Simulation summary

According to r2SCAN, the (100) surface of Cs2IrFCl5 (I4mm) (10.7 Å film) has a surface energy of 0.1 J/m^2.

At the LDA level, a (010)-oriented As$_{4}$Ca$_{5}$P$_{4}$ surface (C2/m) (6.0 Å thick) (remark: doubtful: it includes the strain energy of another functional's geometry) shows a surface energy of 0.7 J/m^2.

At the PET-OMat-S (machine-learned potential) level, a (010)-oriented Al$_{4}$NbNi$_{2}$Ta surface (Cm) (5.6 Å thick) shows a surface energy of 1.7 J/m^2.

According to PET-OMat-S (machine-learned potential), a (010)-oriented CrMnO$_{6}$Y$_{2}$ surface (P2$_{1}$/c) (8.5 Å thick) (remark: not the ground state) has a surface energy of 1.2 J/m^2.

According to r2SCAN, a (010)-oriented LaPd$_{2}$Sn$_{2}$ surface (C2/m) (13.6 Å thick) has a surface energy of 1.2 J/m^2.

At the PBEsol level, a (11$\bar{2}$0)-oriented NiRu$_{3}$ surface (P$\bar{6}$m2) (4.0 Å thick) shows a surface energy of 3.3 J/m^2.

At the EAM (force field) level, a (110)-oriented Co$_{2}$Fe$_{3}$Ni$_{3}$ surface (P4mm) (5.2 Å thick) shows a surface energy of 1.8 J/m^2.

According to WC, the (100) surface of NaFeF3 (Pnma) (8.5 Å film) (remark: doubtful: it includes the strain energy of another functional's geometry) has a surface energy of 0.6 J/m^2.

According to HSE06, a (11$\bar{2}$0)-oriented RhSr$_{2}$Zn surface (R3m) (4.3 Å thick) (remark: doubtful: it includes the strain energy of another functional's geometry) has a surface energy of 0.5 J/m^2.

At the r2SCAN level, a (110)-oriented LuS$_{3}$Y surface (Cmcm) (7.1 Å thick) shows a surface energy of 1.0 J/m^2.

According to optPBE-vdW, a (010)-oriented AlAsFNaO$_{4}$ surface (C2/c) (8.5 Å thick) (remark: doubtful: it includes the strain energy of another functional's geometry) has a surface energy of 2.2 J/m^2.

At the PBEsol level, a (100)-oriented Cu$_{4}$HfZn$_{4}$ surface (I4/mmm) (12.6 Å thick) shows a surface energy of 1.7 J/m^2.